Computed values

When Ni$_2$IrSi (Fmmm) is calculated with r2SCAN, the DOS(E$_F$) is 0.57 per eV per atom. When Ca2Pt4CuGe3 (P-4m2) is calculated with r2SCAN, the DOS(E$_F$) is 0.53 per eV per atom. We ran r2SCAN on Sc$_4$Ti$_2$Si$_3$N$_3$ (C2/c) and found that its DOS(E$_F$) is 0.31 per eV per atom. We ran r2SCAN on YScCu$_2$Ge$_2$ (P$\bar{3}$m1) and found that its DOS(E$_F$) is 0.29 per eV per atom. When Ba$_2$InSn$_2$ (C2/m) is calculated with r2SCAN, the DOS(E$_F$) is 0.17 per eV per atom. When Ba$_2$AgGe$_2$Si (Fmmm) is calculated with r2SCAN, the DOS(E$_F$) is 0.15 per eV per atom. We ran r2SCAN on YSc4Ni5 (P4/mmm) and found that its DOS(E$_F$) is 0.58 per eV per atom. When ZrNbB$_2$ (Amm2) is calculated with r2SCAN, the DOS(E$_F$) is 0.35 per eV per atom. When Sr$_5$LaSe$_6$ (C2/m) is calculated with r2SCAN+rVV10, the DOS(E$_F$) is 0.23 per eV per atom. We ran r2SCAN on Y$_6$N$_5$ (C2/m) and found that its DOS(E$_F$) is 0.19 per eV per atom. When LaAgGa$_2$Al$_4$ (P4/mmm) is calculated with r2SCAN, the DOS(E$_F$) is 0.25 per eV per atom. When Zr$_2$IrGe$_2$ (P4/mbm) is calculated with r2SCAN, the DOS(E$_F$) is 0.60 per eV per atom. When Ba$_7$AgAu$_4$ (Cm) is calculated with r2SCAN, the DOS(E$_F$) is 0.68 per eV per atom. When Sc$_3$CuGa$_5$ (P$\bar{6}$2m) is calculated with r2SCAN, the DOS(E$_F$) is 0.47 per eV per atom. We ran r2SCAN on Ti$_2$Pt$_9$Ge (P4/mmm) and found that its DOS(E$_F$) is 0.30 per eV per atom. When Sc2MgAg (P4/mmm) is calculated with r2SCAN, the DOS(E$_F$) is 0.83 per eV per atom. We ran r2SCAN on Zr$_3$Au$_4$Ga$_2$ (C2/m) and found that its DOS(E$_F$) is 0.41 per eV per atom. We ran r2SCAN on Sc$_4$RhAgAu$_2$ (R$\bar{3}$m) and found that its DOS(E$_F$) is 0.70 per eV per atom. We ran r2SCAN on CaCu$_3$S$_3$ (R$\bar{3}$) and found that its DOS(E$_F$) is 0.60 per eV per atom. When SrCu$_6$Sb$_4$ (P$\bar{6}$) is calculated with r2SCAN, the DOS(E$_F$) is 0.38 per eV per atom. We ran r2SCAN on Ti2Cr4Si5 (Ibam) and found that its DOS(E$_F$) is 0.56 per eV per atom. We ran r2SCAN on V2WPt8 (C2/m) and found that its DOS(E$_F$) is 0.68 per eV per atom. When SrLa$_3$Ru (Cmmm) is calculated with r2SCAN, the DOS(E$_F$) is 1.02 per eV per atom. When CoSn$_3$ (P2$_1$/m) is calculated with r2SCAN, the DOS(E$_F$) is 0.36 per eV per atom.